{"compound": "orthorhombic Cs3Ta2Te6", "space_group": "Cmmm", "method": "DFT-PBE", "density [g/cm³]": 5.15, "energy above competing phases [meV/atom]": -28, "cohesive energy [eV/atom]": 3.69, "states at Fermi level [per eV per atom]": 0.212}